Computed values

Calculations on Hg1 In4 S1 Sb4 [R3m] with DFT (LDA) (remark: doubtful: it includes the strain energy of another functional's geometry) yield a formation energy of -0.12 eV per atom.
With SevenNet-0 (machine-learned potential), we obtain for Ni3 Y2 [Cmce] a bulk modulus of 100 GPa.
Calculations on Ni [Fm-3m] (+1.5% uniaxial strain along [111]) with PBEsol+DMFT yield a largest lasting moment of a d shell in the paramagnet of 0.325 μB, a largest instantaneous moment of a d shell of 1.040 μB and a mass enhancement of the quasiparticles of 2.295.
Calculations on Ag1 As1 Na2 S4 [Pmn2₁] with DFT (r2SCAN) yield a volume of 24.8 Å³ per atom.
Calculations on Co1 Ni1 Si2 [P2₁] with DFT (r2SCAN) yield a volume of 10.8 Å³ per atom.
With rigid-ion Morse (force field), we obtain for karrooite (MgTi₂O₅) [Cmcm] (+1.6% biaxial strain in the (010) plane) an energy relative to the unstrained cell of 6.052 meV/atom and a mean in-plane stress, positive in tension of 5.095 GPa.
With TASK, we obtain for beta-Ge₃N₄ [P6₃/m] (+3% biaxial strain in the (11-20) plane, other dimensions held) a computed band gap of 2.80 eV.
Calculations on Ge2 Si1 Sn3 [P3m1] with DFT-PBEsol yield a volume of 28.1 Å³ per atom.
Calculations on Gd2 S2 Te1 [I4/mmm] with DFT-PBEsol yield a largest spin moment on one atom of 6.766 μB.
With DFT (r2SCAN), we obtain for La5SbBi4 [I4/m] a density of 7.508 g/cm³, a mean distance to the nearest neighbour of 3.304 Å, a lattice constant a of 10.49 Å, a lattice constant c of 6.637 Å and a mean distance from the La site to its 6 nearest neighbours of 3.319 Å.
With PET-OMat-S (machine-learned potential), we obtain for Pt6HfGe4 [P-6m2] a shear modulus (Hill average) of 33.96 GPa, a Young's modulus (Hill average) of 94.91 GPa, an elastic constant C11 of 198.8 GPa, an elastic constant C12 of 119.3 GPa, an elastic constant C13 of 138.9 GPa and an elastic constant C33 of 199.5 GPa.
With vdW-DF-cx, we obtain for Li1 Pd2 Zr1 [P6₃/mmc] a formation energy of -0.55 eV per atom.
With PBE0, we obtain for As2 S3 [P-1] a computed band gap of 3.53 eV. Experimentally, As2 S3 (monoclinic, P21/c) has a band gap of 2.5 eV.
With DFT (r2SCAN), we obtain for Ag5Pd3Al [Imm2] (-2.4% biaxial strain in the (010) plane) a density of states within about 0.2 eV of the Fermi level of 0.264 states/eV per atom, an energy relative to the unstrained cell of 8.735 meV/atom and a mean in-plane stress, positive in tension of -3.610 GPa.
With PBEsol+DMFT, we obtain for Br1 N1 Ti1 [R-3m] (+1.5% biaxial strain in the (0001) plane) a computed band gap of 1.26 eV.
Calculations on In4 O9 Y2 [Cm] (+2% biaxial strain in the (001) plane, other dimensions held) with DFT-PBEsol yield an energy relative to the unstrained cell of 10.48 meV/atom and a mean in-plane stress, positive in tension of 6.691 GPa.
Calculations on Ga4SbAs3 [Cm] (+1.5% uniaxial strain along [001]) with DFT (r2SCAN) yield a longest distance from Ga to its first shell of neighbours of 2.613 Å and a mean transverse strain of -0.301 %.
With DFT-PBEsol, we obtain for Fe3Co4Pd3 [P3m1] a net magnetic moment of 1.56 μB per atom.
With rev-vdW-DF2, we obtain for Ag1 Hf1 Si2 [P4/nmm] (on the lattice of HfCuSi2) a computed band gap of 0.00 eV.
Calculations on Al3 As7 B2 In2 [R3m] (-2% biaxial strain in the (0001) plane) with DFT (r2SCAN) yield a volume of 21.2 Å³ per atom.
With hybrid DFT (HSE06), we obtain for F6 Fe1 Ni1 [R-3] (at 2 GPa) (remark: doubtful: the run may have ended in a false, metastable or unconverged electronic or spin state) a computed band gap of 0.00 eV.
Calculations on Bi1 Cu2 Sn1 [P-3m1] (P-3m1 order with 25% unlike pairs) with DFT (r2SCAN) yield a formation energy of 0.08 eV per atom.
Calculations on Cr1 Fe2 S4 [P-1] with hybrid DFT (HSE06) yield a density of states within about 0.4 eV of the Fermi level of 0.166 states/eV per atom, a spin polarisation near the Fermi level of 58.90 % and a largest spin moment on one atom of 2.685 μB.
Calculations on Mo3 Ti4 [C2/m] (+3% biaxial strain in the (100) plane) with hybrid DFT (HSE06) yield a computed band gap of 0.00 eV.